With DFT-r2SCAN, we obtain for TiPdCu4 in F-43m a permittivity at 633 nm (ε1) of 5.9 and a permittivity at 633 nm (ε2) of 22.
Calculations on tetragonal lithium thorium aluminum silicide LiThAlSi<sub>2</sub> in I-4m2 with DFT-r2SCAN yield a width of hyperbolic range of 0.00 eV and a mean interband ε2 from 800 to 2500 nm of 38.
Calculations on Tl3CeSb2Se6 in C2/m with r²SCAN+rVV10 yield a mean Bader basin volume (Tl) of 30.7 Å³, a mean Bader basin volume (Ce) of 21.5 Å³, a mean Bader basin volume (Sb) of 22.5 Å³ and a mean Bader basin volume (Se) of 31.9 Å³.
Calculations on cubic V-Ru-Ir-Al compound VRuIrAl in F-43m with DFT-r2SCAN yield an electrons per atom (filled shells, V 3d) of 3.7, a band centre from the Fermi level (filled shells, V 3d) of -2.83 eV, an electrons per atom (filled shells, Ru 4d) of 7.5, a band centre from the Fermi level (filled shells, Ru 4d) of -3.31 eV, an electrons per atom (filled shells, Ir 5d) of 8.0 and a band centre from the Fermi level (filled shells, Ir 5d) of -4.17 eV.
Calculations on monoclinic tantalum niobium carbide TaNbC in C2/m with DFT-r2SCAN yield a volume of 14 Å³/atom.
With DFT-HSE06, we obtain for triclinic thallium silver neptunium selenide Tl<sub>2</sub>AgNp<sub>2</sub>Se<sub>6</sub> in P-1 a calculated least direct gap of 0.43 eV.
Calculations on rhombohedral barium zirconium borate in R-3c with DFT-r2SCAN yield an electron mass (in the ab plane) of 1.2 m_e and an electron mass (along c) of 4.1 m_e.
With DFT-r2SCAN, we obtain for Y2InSi in P21/m an interband ε2 (0.5 eV) of 26, an interband ε2 (0.75 eV) of 25, an interband ε2 (1 eV) of 15, an interband ε2 (1.25 eV) of 13, an interband ε2 (1.5 eV) of 13 and an interband ε2 (2 eV) of 12.
Calculations on tetragonal cesium manganese bromide Cs<sub>3</sub>Mn<sub>2</sub>Br<sub>7</sub> in I4/mmm with r²SCAN+U+rVV10 yield a mean Bader basin volume (Cs) of 38.0 Å³, a mean Bader basin volume (Mn) of 12.2 Å³ and a mean Bader basin volume (Br) of 37.3 Å³.
With DFT-r2SCAN, we obtain for VNiRhGa in I-4m2 a quadrupole coupling size (Ni) of 3.86 MHz, a highest NQR line (Ni) of 1.93 MHz, a field gradient Vzz (Rh) of -1.26 ×10²¹ V/m², a field gradient's asymmetry (Rh) of 0.00, a field gradient Vzz (Ga) of 2.48 ×10²¹ V/m² and a field gradient's asymmetry (Ga) of 0.00.
Calculations on monoclinic potassium samarium palladium oxide KSmPdO<sub>3</sub> in C2/m with DFT-r2SCAN yield a distance to the next valence band of 0.00 eV.
Calculations on Mg3In4Bi in C2/m with DFT-r2SCAN yield an electrons per atom (filled shells, Bi 6p) of 3.8 and a band centre from the Fermi level (filled shells, Bi 6p) of -3.16 eV.
Calculations on the 121Sb Mössbauer spectrum of ScHfNi2Sb2 in I-42d with DFT-r2SCAN yield an isomer shift against InSb (Sb) of 2.75 mm/s, a quadrupole coupling (Sb) of 0.59 mm/s, a field gradient Vzz (Sb) of -1.35 ×10²¹ V/m² and a field gradient's asymmetry (Sb) of 0.66.
With DFT-r2SCAN, we obtain for monoclinic In-Ga-Sn compound In<sub>3</sub>Ga<sub>2</sub>Sn<sub>2</sub> in C2/m an interband ε2 (3 eV) of 8.9 and an interband ε2 (5 eV) of 2.0.
With r²SCAN shifted to the HSE06 gap, we obtain for orthorhombic CoSc<sub>2</sub>IO<sub>8</sub> in Cmmm a refractive index at 589 nm (along a) of 2.28, a refractive index at 589 nm (along b) of 1.93 and a refractive index at 589 nm (along c) of 2.13.
Calculations on orthorhombic Er-Mn-Sn compound ErMnSn<sub>2</sub> in Pbam with DFT-r2SCAN yield a nearest neighbours (Mn–Sn) of 2.74 Å and a nearest neighbours (Er–Sn) of 3.01 Å.
With DFT-r2SCAN, we obtain for orthorhombic Sr-Ir-Ga compound SrIr<sub>2</sub>Ga<sub>2</sub> in Fddd a volume of 20 Å³/atom.
With DFT-r2SCAN, we obtain for tetragonal TiTaGe<sub>2</sub>Sb<sub>2</sub> in P4mm an energy of formation of -0.3 eV/atom.
With r²SCAN shifted to the HSE06 gap, we obtain for potassium nitrate-IV a refractive index at 589 nm (along a) of 1.50, a refractive index at 589 nm (along b) of 1.67 and a refractive index at 589 nm (along c) of 1.56. Experiment gives KNO3 (Pnma) a refractive index of 1.335 (at 589 nm, lower of two listed indices).
With r²SCAN+rVV10, we obtain for monoclinic nickel bismuth telluride Ni<sub>3</sub>Bi<sub>2</sub>Te<sub>2</sub> in C2/m an electrons per atom (filled shells, Ni 3d) of 8.9, a band centre from the Fermi level (filled shells, Ni 3d) of -2.04 eV, an electrons per atom (filled shells, Bi 6s) of 1.9, a band centre from the Fermi level (filled shells, Bi 6s) of -11.08 eV, an electrons per atom (filled shells, Bi 6p) of 3.1 and a band centre from the Fermi level (filled shells, Bi 6p) of -3.49 eV.
With DFT-r2SCAN, we obtain for orthorhombic yttrium iridium silicide Y<sub>3</sub>Ir<sub>2</sub>Si<sub>3</sub> in Cmcm a mean Bader basin volume (Y) of 15.2 Å³, a mean Bader basin volume (Ir) of 24.9 Å³ and a mean Bader basin volume (Si) of 18.9 Å³.
With DFT-r2SCAN, we obtain for tetragonal strontium rhodium antimonide Sr<sub>5</sub>Rh<sub>2</sub>Sb in I4/mcm a volume of 32 Å³/atom.
With DFT-r2SCAN, we obtain for Pd7O8 in Pm-3 a reflectance (450 nm) of 39 %, a reflectance (550 nm) of 48 %, a reflectance (633 nm) of 46 % and a reflectance (650 nm) of 46 %.
Calculations on tetragonal Y-Al compound Y<sub>5</sub>Al<sub>3</sub> in I4/mcm with DFT-r2SCAN yield a mean Bader basin volume (Y) of 20.6 Å³ and a mean Bader basin volume (Al) of 38.1 Å³.
With DFT-r2SCAN, we obtain for Y2Pt6CuB in R-3m a states at Fermi level with spin-orbit coupling of 0.39 per eV per atom and a cohesive energy with spin-orbit coupling of 5.76 eV/atom.
With DFT-r2SCAN, we obtain for monoclinic Fe-Ni-Pd-Pt compound Fe<sub>2</sub>Ni<sub>2</sub>Pd<sub>2</sub>Pt in C2/m a net moment of 1.3 μB/atom.
With DFT-r2SCAN, we obtain for tetragonal iron distannide in I4/mcm a unscreened plasma energy of free electrons of 2.77 eV, a least unscreened plasma energy over polarisations of 2.57 eV, a lowest plasmon of 15.26 eV, a sunlight absorbed by an opaque piece of 37 %, a daylight through a 10 nm film of 9 % and a width of hyperbolic range of 0.00 eV.
Calculations on Fr2ICl in R-3m with r²SCAN+rVV10 yield an electron density of states mass of 0.33 m_e, an effective density of conduction states at 300 K of 4.9e+18 per cm³, a distance to the next conduction band of 1.94 eV, a hole mass of 6.6 m_e, a hole density of states mass of 11 m_e and an effective density of valence states at 300 K of 8.7e+20 per cm³.
With DFT-r2SCAN, we obtain for rhombohedral Cr-Al compound Cr<sub>5</sub>Al<sub>8</sub> in R3m a magnetisation of 0.11 T and a spin polarisation at Fermi level of -19 %.
Calculations on tetragonal Ba-Rh-Zn-In compound BaRhZn<sub>2</sub>In in P4/mmm with DFT-r2SCAN yield a bulk modulus of 66 GPa.
With DFT-r2SCAN, we obtain for rhombohedral palladium in R-3m a resistivity times mean free path along worst axis of 8.60 ×10⁻¹⁶ Ω m² and a spin polarisation of current of 1 %.
With DFT-r2SCAN, we obtain for monoclinic yttrium copper sulfide YCuS<sub>2</sub> in P2/m an elastic constant (C46) of 9.0 GPa.